Computed values

O at an interstitial site in amorphous In-Ga-Zn oxide (In:Ga:Zn = 5:1:6 at. ratio), at a site where it rests at charge 0 as a peroxide ion, with O bonded to In at 2.17 Å, Zn at 2.21 Å, In at 2.55 Å, and O bonded to In at 2.13 Å, In at 2.38 Å, In at 2.41 Å, Fermi level at the conduction band minimum, against ½O2 by HISS (remark: a learned potential made the glass; not checked against measurements, and a related check on crystals missed; one site in one model) → formation energy (charge 0) 0.46 eV, formation energy (charge -2) -1.30 eV
Cp adsorbed on Si-terminated ZrSi2(021) (axes c < a < b) by rev-vdW-DF2 (remark: this method missed its lab check) → formation energy (against CH4(g) and H2(g)) 5.03 eV
O at an interstitial site in amorphous In-Ga-Zn oxide (In:Ga:Zn = 1:1:2 at. ratio), at a site where it rests at charge 0 as a peroxide ion, with O bonded to Ga at 1.97 Å, Ga at 2.05 Å, and O bonded to Ga at 1.92 Å, Zn at 1.95 Å, Fermi level at the conduction band minimum, against ½O2 by HISS (remark: a learned potential made the glass; not checked against measurements, and a related check on crystals missed; one site in one model; includes a lasting rearrangement of the glass) → formation energy (charge -2) -1.45 eV
Mo(cyclo[CCHCHCHCH])(CO)2(NO) adsorbed on Mo(321) by RPBE//rev-vdW-DF2 (remark: the same calculation in rev-vdW-DF2 missed its lab check) → formation energy (against Mo(s), CH4(g), H2O(g), NH3(g) and H2(g)) 9.51 eV
cyclic CH(O)CH2CH2CHCHCH2CH2CH adsorbed on the Ir(111) surface by RPBE//rev-vdW-DF2 (remark: the same calculation in rev-vdW-DF2 missed its lab check; some starts fell apart, so it may be short-lived) → formation energy (against H2O(g), CH4(g) and H2(g)) 10.50 eV
Mo((CH3)3CNH2)N adsorbed on Mo/N-terminated β-Mo2N(001) by r2SCAN+rVV10//rev-vdW-DF2 (remark: the same calculation in rev-vdW-DF2 missed its lab check) → formation energy (against Mo(s), CH4(g), NH3(g) and H2(g)) 2.37 eV
PO* on Si-terminated PtSi(011) (setting with b < a < c) by r2SCAN+rVV10//rev-vdW-DF2 (remark: the same calculation in rev-vdW-DF2 missed its lab check) → formation energy (against H2O(g), PH3(g) and H2(g)) -1.34 eV
CH3C/Co(0001) adsorption system by optB88-vdW//rev-vdW-DF2 (remark: the same calculation in rev-vdW-DF2 missed its lab check) → formation energy (against CH4(g) and H2(g)) 1.34 eV
Ni(cyclo[C(CHCH3)CHCHCHCH])(EtCp) adsorbed on Ni(111) by rev-vdW-DF2 (remark: this method missed its lab check) → formation energy (against Ni(s), CH4(g) and H2(g)) 11.89 eV
CCCCC on Ni-terminated delta-Ni2Si(100) (axes b < a < c) by optB88-vdW//rev-vdW-DF2 (remark: the same calculation in rev-vdW-DF2 missed its lab check) → formation energy (against CH4(g) and H2(g)) 9.70 eV
F at an interstitial site in amorphous In-Ga-Zn oxide (In:Ga:Zn = 4:1:1 at. ratio), at a site where it rests at charge -1 as a fluoride ion, with F bonded to Zn at 2.01 Å, Zn at 2.15 Å, In at 2.26 Å, Fermi level at the conduction band minimum, against ½F2 by HSE06 (relaxed in HSE06) (remark: a learned potential made the glass; not checked against measurements; one site in one model) → formation energy (charge -1) -3.10 eV
oxygen vacancy near the a-Al2O3/a-In3GaZn2O8 interface, 1.1 Å into the amorphous In3GaZn2O8 from interface 1, at a site bonded to 1 Ga + 1 In + 1 Zn, Fermi level at the VBM of amorphous In3GaZn2O8, against O2 molecules by HISS (remark: one site in one model; a lower structure may be missing; not checked against measurements) → formation energy (charge +2) -3.27 eV
CoSi2 in Fm-3m, no. 225, point defect V_Si (q = 0), rich limits set by the pure elements or spontaneous vacancies, ignoring other compounds by optB86b-vdW on r2SCAN geometries (remark: not checked against measurements) → formation energy (Co-rich) 1.54 eV, formation energy (Si-rich) 2.21 eV
fluorine interstitial (F_i) in low-density amorphous InGaZnO4, density 5.53 g/cc, at a site where it rests at charge -1 as a fluoride ion, with F bonded to Zn at 2.02 Å, In at 2.31 Å, Fermi level at the conduction band minimum, against ½F2 by HSE06 (remark: a learned potential made the glass; not checked against measurements; one site in one model) → formation energy (charge -1) -3.87 eV
F on O's site in amorphous Ga2O3, at an O site originally bonded to Ga at 1.86 Å, Ga at 1.89 Å, Ga at 1.96 Å, Fermi level at the conduction band minimum, against ½F2 and ½O2 by DD-PBE0 (remark: a learned potential made the glass; not checked against measurements; one site in one model; includes a lasting rearrangement of the glass) → formation energy (charge -1) 0.06 eV
an interstitial O2 molecule in amorphous In-Ga-Zn oxide (In:Ga:Zn = 5:1:3), at a site beside a void where it rests at charge -1 as a superoxide ion, with O bonded to In at 2.46 Å, and O bonded to Zn at 2.09 Å, Zn at 2.16 Å, Fermi level at the conduction band minimum, against O2 gas by HSE06 (relaxed in HSE06) (remark: a learned potential made the glass; not checked against measurements, and a related check on crystals missed; without dispersion; one site in one model) → formation energy (charge -1) 0.44 eV, formation energy (charge -2) 0.13 eV
O vacancy near the interface of SiO2 on Si(001) under 1.5% biaxial tension, 0.3 Å into the Si from interface 1, at a site bonded to 2 Si, Fermi level at the VBM of Si, against O2 molecules by r2SCAN (remark: one site in one model; not checked against measurements) → formation energy (charge 0) 5.33 eV
an interstitial O2 molecule in amorphous In-Zn oxide (In:Zn = 1:1), at a site beside a void where it rests at charge -1 as a superoxide ion, with O bonded to Zn at 1.99 Å, Zn at 2.09 Å, and O bonded to Zn at 2.32 Å, In at 2.41 Å, Fermi level at the conduction band minimum, against O2 gas by r2SCAN (remark: a learned potential made the glass; not checked against measurements, and a related check on crystals missed; without dispersion; one site in one model; includes a lasting rearrangement of the glass) → formation energy (charge -2) 0.48 eV
interstitial F in amorphous In-Zn oxide (In:Zn = 2:1), at a site where it rests at charge -1 as a fluoride ion, with F bonded to Zn at 1.98 Å, Zn at 1.98 Å, In at 2.46 Å, Fermi level at the conduction band minimum, against ½F2 by DD-PBE0 (remark: a learned potential made the glass; not checked against measurements; one site in one model) → formation energy (charge -1) -2.94 eV
Al in Fm-3m, Al vacancy, in a larger cell of 256 sites by RPBE (remark: the same calculation in r2SCAN missed its lab check on diffusion in compounds, but not in pure metals) → formation energy 0.62 eV
Ru(Me-amd)2(CO) adsorbed on Ru/Si-terminated CsCl-type RuSi(110), Me-amd: N,N'-dimethylacetamidinate by rev-vdW-DF2 (remark: this method missed its lab check) → formation energy (against Ru(s), CH4(g), NH3(g), H2O(g) and H2(g)) 8.34 eV
adsorbed CH3CHC on Al-terminated Al3Ti(110) by optB88-vdW//rev-vdW-DF2 (remark: the same calculation in rev-vdW-DF2 missed its lab check) → formation energy (against CH4(g) and H2(g)) 2.76 eV
an N vacancy near the interface of Si3N4 on Si(001), 0.5 Å into the Si from interface 2, at a site bonded to 3 Si, Fermi level at the VBM of Si, against N2 molecules by r2SCAN (remark: one site in one model; not converged with the cell's size; not checked against measurements) → formation energy (charge -1) 3.80 eV
NH2(ad) on a Rh(111) slab preloaded with 1.3 acac ligands per nm², 1.57 nm² cell, acac: acetylacetonate by r2SCAN+rVV10//rev-vdW-DF2 (remark: the same calculation in rev-vdW-DF2 missed its lab check on clean surfaces; the slab's lower magnetic state isn't used) → formation energy (against NH3(g) and H2(g)) -0.60 eV